Calculated properties

* Y2Ni6B (Fm-3m, #225), (111)-oriented surface, thickness t = 13.4 Å: WC (remark: doubtful: the average over energy may be far from the value at the Fermi level itself, and can even change the other way) density of states within about 0.2 eV of the Fermi level 0.522 states/eV per atom
* HfWSi2C4 (P3m1, #156), (11-20)-oriented surface, thickness t = 6.4 Å: r2SCAN density of states within about 0.2 eV of the Fermi level 0.151 states/eV per atom
* V2Al3 (P4132, #213), (110)-oriented surface, thickness t = 9.4 Å: MVS density of states within about 0.2 eV of the Fermi level 0.617 states/eV per atom
* Ti2NbGe6 (C222), (001) surface, 13.5 Å film: r2SCAN+D3(BJ) density of states within about 0.2 eV of the Fermi level 0.629 states/eV per atom
* Ni2Al5, film, in (001) orientation,, around 10 angstroms thick, outermost aluminum swapped out for gallium: LDA density of states within about 0.2 eV of the Fermi level 0.409 states/eV per atom
* Sc2Zr3C4 (C2/m, #12), (110)-oriented surface, thickness t = 12.5 Å: PBEsol density of states within about 0.2 eV of the Fermi level 0.461 states/eV per atom
* Hf3Cu (P4/mmm, #123), (110)-oriented surface, thickness t = 8.8 Å: MS-PBEl (remark: doubtful) density of states within about 0.2 eV of the Fermi level 1.202 states/eV per atom
* CaPtCuGa2 (I-4m2, #119), (100)-oriented surface, thickness t = 6.2 Å: vdW-DF-cx density of states within about 0.2 eV of the Fermi level 0.479 states/eV per atom
* RhPdZnGa (F-43m), (110) surface, 4.2 Å film: r2SCAN density of states within about 0.2 eV of the Fermi level 0.390 states/eV per atom
* HfAu2Zn (Fm-3m), (110) surface, 4.6 Å film: PBEsol (remark: doubtful) density of states within about 0.2 eV of the Fermi level 0.644 states/eV per atom
* CeOs2Si2 (I4/mmm), (100) surface, 4.2 Å film: PBEsol (remark: doubtful) density of states within about 0.2 eV of the Fermi level 1.022 states/eV per atom
* GaAl5 (P-3m1, #164), (10-10)-oriented surface, thickness t = 9.9 Å: HLE17 density of states within about 0.2 eV of the Fermi level 0.431 states/eV per atom
* BaY2O2 (I4/mmm, #139), (100)-oriented surface, thickness t = 7.9 Å: r2SCAN+rVV10 density of states within about 0.2 eV of the Fermi level 0.747 states/eV per atom
* HfSeTe (P-3m1, #164), nanosheet, thickness of 2 layers: rev-vdW-DF2 density of states within about 0.2 eV of the Fermi level 0.224 states/eV per atom
* CrZrTaC3 (Imm2, #44), (010)-oriented surface, thickness t = 6.7 Å: r2SCAN+rVV10 density of states within about 0.2 eV of the Fermi level 0.303 states/eV per atom, spin polarisation near the Fermi level 34.92 %, largest spin moment on one atom 2.356 μB
* Co3Pt3Ni2 (Immm, #71): HSE06 density of states within about 0.2 eV of the Fermi level 0.293 states/eV per atom, spin polarisation near the Fermi level -43.81 %, largest spin moment on one atom 2.334 μB
* K2AlF6, film, in (10-10) orientation,, thickness: approx. 10 Å, indexing: ordered cell, substitution: Rb for outermost K: LDA density of states within about 0.2 eV of the Fermi level 1.440 states/eV per atom
* Ta2Ru5As (Pbam, #55), (100)-oriented surface, thickness t = 5.4 Å: r2SCAN+D3(BJ)-ATM density of states within about 0.2 eV of the Fermi level 0.878 states/eV per atom
* PtNb2Te6 (C2/m, #12), nanosheet, layer number N = 1: r2SCAN density of states within about 0.2 eV of the Fermi level 0.225 states/eV per atom
* Nb5Se2 (I4/mmm): HSE06+D3(BJ) density of states within about 0.2 eV of the Fermi level 0.530 states/eV per atom
* Sc5Si2Te2, film, in (001) orientation,, thickness: approx. 11 Å, indexing: ordered cell, substitution: La for outermost Sc: r2SCAN density of states within about 0.2 eV of the Fermi level 0.853 states/eV per atom
* ZrTaC2 (P4/nmm), (100) surface, 9.6 Å film: PBEsol (remark: doubtful) density of states within about 0.2 eV of the Fermi level 0.406 states/eV per atom
* TaNb4CN4 (I4mm, #107), (110)-oriented surface, thickness t = 8.8 Å: r2SCAN+SOC density of states within about 0.2 eV of the Fermi level 0.438 states/eV per atom
* Pd2AuSi4 (R-3m, #166): TM density of states within about 0.2 eV of the Fermi level 0.295 states/eV per atom